Computed values

Crystal & Space group & Case & Method & Result & experiment \\
\hline
ThTiO4 & I41/a & - & HSE & calculated Eg^dir 5.57 eV; calculated band gap including spin-orbit coupling 5.42 eV & - \\
BeAl2O4 & Fd-3m & temperature: 300 & r²SCAN & highest principal lattice thermal conductivity (LTC) at 300 K from an r2SCAN phonon BTE calculation 35.06 W m-1 K-1; directionally averaged lattice thermal conductivity κl at 300 K for a monoisotopic composition (Peierls–Boltzmann equation, r2SCAN) 35.14 W m-1 K-1; 4ph scattering rate Γ_4ph normalised by the total rate for heat-carrying modes at 300 K (BTE with r2SCAN force constants) 4.1 %; Λ50 at 300 K (phonon BTE, r2SCAN) 47.8 nm; lattice thermal conductivity along the a axis at 300 K from the Boltzmann transport equation with r2SCAN 35.06 W m-1 K-1; phonon thermal conductivity along b at 300 K from r²SCAN Boltzmann transport calculations 35.06 W m-1 K-1 & BeAl2O4 (olivine, Pnma): thermal conductivity = 0.23 W/(cm K) (single crystal) \\
RuAl3 & I4/mmm & (1 1 4) surface plane & r²SCAN & E_vac − EF 4.4 eV & - \\
Sr3WO6 & P21/c & (1 1 0) surface plane & r²SCAN & surface energy σ 1.0 J m⁻² & - \\
GaSnSe & P-3m1 & - & rev-vdW-DF2 & total magnetic moment per atom 0.0 Bohr magnetons per atom & - \\
CaY2ReIrH12 & R3m & - & r2SCANh & calculated band-gap energy 2.6 eV & - \\
Ti2Ta2O9 & C2/m & - & r²SCAN & volume 14 Å3/atom & - \\
MgBeSiS4 & I-4 & - & r2SCAN+rVV10 & total magnetic moment per atom 0.0 Bohr magnetons per atom & - \\
ordered In0.5Ga0.5Al4BiSb4 & P3m1 & - & r2SCANh & calculated Eg^dir 0.56 eV; D_calc 4.91 g cm⁻³; formation energy with respect to competing phases 19 meV/atom & - \\
Sr2AuO3 & C2/m & - & r2SCAN+rVV10 & volume 16 Å3/atom & - \\
HgIn2Se4 & I-4 & - & r²SCAN & r2SCAN high-frequency relative permittivity 7.70 & - \\
Ca2WO5 & Pna21 & - & r2SCAN+U & volume 13 Å3/atom & - \\
CoBO3 & R-3c & - & r²SCAN & shear modulus 162 GPa; E 397 GPa & - \\
MgNi2O4 & P2/m & - & r2SCAN+U & largest atom-resolved magnetic moment 1.70 Bohr magnetons; net magnetization 0.00 T; energy of the lowest non-ferromagnetic order relative to the ferromagnetic state -5 meV per magnetic atom & - \\
VTcN4H4 & Pmma & - & an optimally tuned hybrid (PBE-based) & optimally tuned short-range exact-exchange fraction 8.3 %; position variance ⟨r²⟩ − ⟨r⟩² of the tuning Wannier function 3.56 Å² & - \\
Ge4S5 & P-3m1 & - & r2SCAN+rVV10 & E_form -0.2 eV/atom & - \\